Computed values

PBEsol on r²SCAN+rVV10 geometries run on Ruddlesden-Popper Ba4Zr3O10, (001) film at -2% biaxial strain, space group Cmce, the ideal Ruddlesden-Popper cell's axes a ≤ b (remark: this method missed its lab check; the Ruddlesden-Popper cell can't hold tilts that may lower it) finished: high-frequency dielectric constant along a = 4.76, clamped-ion permittivity along the b axis = 4.76, ε_∞ along c = 4.78
PBEsol on r²SCAN+rVV10 geometries run on BaTiO3 perovskite with 4 Ba→K and 4 Ti→Nb substitutions per 8 formula units, single quasirandom supercell relaxed to zero stress, Cc, pseudocubic axes ordered a ≤ b ≤ c (remark: this method missed its lab check) finished: high-frequency dielectric constant along a = 5.80, clamped-ion permittivity along the b axis = 5.75, ε_∞ along c = 5.75
LDA run on Zr-site-substituted BaZrO3 in the perovskite structure (6 Sn per 8 f.u.), one special quasirandom structure relaxed to zero stress, space group P4/mmm, pseudocubic a ≤ b ≤ c (remark: the same calculation in PBEsol on the r2SCAN+rVV10 structure missed its lab check; its symmetry isn't settled) finished: high-frequency dielectric constant along a = 4.70, clamped-ion permittivity along the b axis = 4.70, ε_∞ along c = 4.67
GGA-PBEsol run on perovskite BaTiO3 with 4 Ba replaced by Nd and 4 Ti by Al in a supercell of 8 formula units, single quasirandom supercell relaxed to zero stress, Cc, pseudocubic axes ordered a ≤ b ≤ c (remark: the same calculation in PBEsol on the r2SCAN+rVV10 structure missed its lab check) finished: high-frequency dielectric constant along a = 5.51, clamped-ion permittivity along the b axis = 5.51, ε_∞ along c = 5.43
PBEsol on r²SCAN+rVV10 geometries run on Ruddlesden–Popper (RP) compound Ba4Hf3O10, (001)-oriented film under 0% biaxial strain, space group I4/mmm, axes of the ideal Ruddlesden-Popper cell with a ≤ b (remark: this method missed its lab check) finished: high-frequency dielectric constant along a = 4.58, clamped-ion permittivity along the b axis = 4.58, ε_∞ along c = 4.61
GGA-PBEsol run on perovskite SrTiO3 with 6 Ba for Sr and 6 Zr for Ti in 8 formula units, one quasi-random cell, stress-free, space group Cm, pseudocubic axes a ≤ b ≤ c (remark: the same calculation in PBEsol on the r2SCAN+rVV10 structure missed its lab check) finished: high-frequency dielectric constant along a = 5.16, clamped-ion permittivity along the b axis = 5.16, ε_∞ along c = 4.98
PBEsol on r²SCAN+rVV10 geometries run on rock-salt SrO with 4 Mg for Sr in 16 formula units, one quasi-random cell, stress-free, space group P1, pseudocubic axes a ≤ b ≤ c (remark: this method missed its lab check) finished: high-frequency dielectric constant along a = 3.82, clamped-ion permittivity along the b axis = 3.82, ε_∞ along c = 3.82